DFT results

DFT-PBEsol predicts that Hg2SiGe2 [Cm, monoclinic] (on the lattice of Sn2SiGe2) has a density of states within about 0.2 eV of the Fermi level of 0.398 states/eV per atom.
optPBE-vdW predicts that Ga2Pt4ScMg [Amm2, orthorhombic] (remark: doubtful: it includes the strain energy of another functional's geometry) has a formation energy of -0.85 eV per atom.
DFT-r2SCAN gives Sn4PdSr [Cmcm, orthorhombic] a volume of 26.0 Å³ per atom.
HSE06+D3 predicts that I2Br [C2, monoclinic] (-0.5% uniaxial strain along [100]) (remark: doubtful: it relaxed to a cell whose proportions differ from the given one's by over 8%) has a mean electron effective mass of 0.95 electron masses.
rVV10 gives C18H8N4Te2 [C2/m, monoclinic] a volume of 11.0 Å³ per atom.
DFT-HSE06 gives Al2Zr5B3 [R-3m, rhombohedral] a calculated band gap of 0.00 eV.
DFT-r2SCAN gives TaZr4N4 [I4/m, tetragonal] (+1% biaxial strain in the (001) plane) a volume of 13.2 Å³ per atom.
r²SCAN-L gives La2Na2AsCl5 [I4/mmm, tetragonal] (remark: doubtful: it includes the strain energy of another functional's geometry) a formation energy of -2.02 eV per atom.
DFT-PBEsol gives Sn2Cu3Ni6Pd [P-3m1, trigonal] a volume of 12.5 Å³ per atom.
PET-MAD-S 1.6 (machine-learned potential) gives Ag2SrBaTe2F2 [P4mm, tetragonal] a volume of 23.9 Å³ per atom.
rMS-RPBEl gives In6PAs2Sb3 [P1, triclinic] (remark: doubtful: it includes the strain energy of another functional's geometry) a formation energy of -0.14 eV per atom.
DFT-PBEsol predicts that Au2ZnGeS4 [Pmn21] has a volume of 20.6 Å³ per atom.